Computed values

| Formula | Theory | Remark | Result |
|---|---|---|---|
| gas-phase reaction Zr(OMe)4(NMe3) → Zr(OMe)4 + NMe3 | ωB97M-V//PBE0-D3(BJ) | not checked against measurements | bond strength as the dissociation enthalpy at T = 298 K 71.8 kJ mol⁻¹; reaction Gibbs energy, Δ_rG, at T = 298 K and p = 1 bar 30 kJ mol⁻¹; reaction Gibbs energy, Δ_rG, at T = 500 K and p = 1 bar 1 kJ mol⁻¹; reaction Gibbs energy, Δ_rG, at T = 700 K and p = 1 bar -27 kJ mol⁻¹ |
| gas-phase reaction GaCl3(NMe3) → GaCl3 + NMe3 | PBE0-D3(BJ) | this method missed its lab check | bond strength as the dissociation enthalpy at T = 298 K 156.5 kJ mol⁻¹; reaction entropy change at 298 K, 1 bar 172 J/(mol K) |
| gas-phase reaction CoCl2(NH2Me) → CoCl2 + MeNH2 | ωB97M-V//PBE0-D3(BJ) | this method missed its lab check | bond strength as the dissociation enthalpy at T = 298 K 113.2 kJ mol⁻¹; reaction Gibbs energy, Δ_rG, at T = 298 K and p = 1 bar 76 kJ mol⁻¹; reaction Gibbs energy, Δ_rG, at T = 500 K and p = 1 bar 49 kJ mol⁻¹; reaction Gibbs energy, Δ_rG, at T = 700 K and p = 1 bar 22 kJ mol⁻¹ |
| the gas-phase reaction BF3(SMe2) → BF3 + Me2S | ωB97M(2)//PBE0-D3(BJ) | this method missed its lab check | bond strength as the dissociation enthalpy at T = 298 K 39.1 kJ mol⁻¹ |